formula  system  functional  remark  stable defect charge from VBM to CBM of amorphous InGaZnO₄ [e]
O-vacancy defect near the interface of an amorphous SiO₂ film on amorphous InGaZnO₄ (model #2)  2.3 angstroms inside the InGaZnO₄ (amorphous) from interface 1  TASK  one site in one model; shallow levels aren't counted; the defect moves or rebonds away from this site; a lower structure may be missing  2
interstitial H atom in the vicinity of the a-Al₂O₃/a-InGaZnO₄ interface  0.4 Å from interface 2 in a-InGaZnO₄, bonded to 1 O for q = +1 and to 1 In for q = -1  HSE06  one site in one model; shallow levels aren't counted  1
near-interface oxygen vacancy in a-HfO₂/a-InGaZnO₄  1.1 angstroms inside the HfO₂ (amorphous) from interface 1  TASK  one site in one model; shallow levels aren't counted; a nearby site is lower; a lower state of another sort isn't counted; a lower structure may be missing  2